Crystal, Space group, System, Method, Result
AgPS3, "C2/m, no. 12", -, r2SCAN, gap slope with pressure 13.7 meV/GPa; calculated gap slope with log volume -0.19 eV; calculated least direct gap slope with log volume 0.39 eV; hydrostatic bulk modulus 13.8 GPa
GaIn6Ca, "P4/mmm, no. 123", -, r2SCAN, reflectance (450 nm) 84 %; reflectance (550 nm) 85 %; reflectance (633 nm) 86 %; reflectance (650 nm) 86 %
Ba2Sr4Sb3O2, I4/mmm, -, r2SCAN+rVV10, width of hyperbolic range 0.00 eV; mean interband ε2 from 800 to 2500 nm 4.0
Pb2CoWO6, C2/m, -, r2SCAN+U, shear modulus 44.2 GPa; Young's modulus 121 GPa; Poisson ratio 0.37; density 9.78 g/cm³; hydrostatic bulk modulus 149 GPa; universal anisotropy index 0.85
Fe2NbIn, P4/mmm, -, r2SCAN, unscreened plasma energy of free electrons 2.56 eV; least unscreened plasma energy over polarisations 2.32 eV; lowest plasmon 16.68 eV; sunlight absorbed by an opaque piece 42 %; daylight through a 10 nm film 17 %; width of hyperbolic range 0.00 eV
Co5Pt, Cm, -, r2SCAN, resistivity times mean free path along worst axis 12.7 ×10⁻¹⁶ Ω m²; spin polarisation of current 65 %
Eu6TeO12, "R-3, no. 148", europium-151 Mössbauer spectra, r2SCAN, isomer shift against EuF3 (Eu) 1.1 mm/s
SrDyIO6, P-31c, -, r2SCAN, electron mass (in the ab plane) 0.64 m_e; electron mass (along c) 0.90 m_e
Pt9SrBa2, "R-3m, no. 166", -, r2SCAN, resistivity times mean free path along worst axis 29.2 ×10⁻¹⁶ Ω m²
Zr3MgC, "Pm-3m, no. 221", -, r2SCAN, shear modulus 89.1 GPa; Young's modulus 216 GPa; Poisson ratio 0.21; density 5.30 g/cm³; hydrostatic bulk modulus 125 GPa; universal anisotropy index 0.08
ZrNbRu2, P4/mmm, -, r2SCAN, states at the Fermi level per eV per atom of its element (Zr 4d) 0.36; states at the Fermi level per eV per atom of its element (Nb 4d) 0.98; states at the Fermi level per eV per atom of its element (Ru 4d) 0.69
Ca4MgPd3, I4/mcm, -, r2SCAN, plasma frequency 2.92 eV; rms Fermi velocity 4.31 ×10⁵ m/s; resistivity times mean free path 27.5 ×10⁻¹⁶ Ω m²; lowest plasma frequency 2.87 eV; highest plasma frequency 3.02 eV; resistivity times mean free path along best axis 25.1 ×10⁻¹⁶ Ω m²
La2Ni4CuSb3, P-4m2, -, r2SCAN, plasma frequency 3.16 eV; rms Fermi velocity 4.06 ×10⁵ m/s; resistivity times mean free path 21.5 ×10⁻¹⁶ Ω m²; lowest plasma frequency 1.86 eV; highest plasma frequency 3.64 eV; resistivity times mean free path along best axis 16.4 ×10⁻¹⁶ Ω m²
Al3Fe3V2, "Immm, no. 71", -, r2SCAN + spin-orbit coupling, magnetic anisotropy constant 0.91 MJ/m³; magnetic anisotropy energy 0.12 meV per magnetic atom
SnRh2Mg, "P4/mmm, no. 123", -, r2SCAN, permittivity at 633 nm (ε1) 1.5; permittivity at 633 nm (ε2) 18
RhTlRb2Br6, "Fm-3m, no. 225", -, r2SCAN+rVV10, electron density of states mass 4.4 m_e; effective density of conduction states at 300 K 2.3e+20 per cm³; distance to the next conduction band 0.00 eV; hole mass 0.71 m_e; hole density of states mass 1.4 m_e; effective density of valence states at 300 K 4.3e+19 per cm³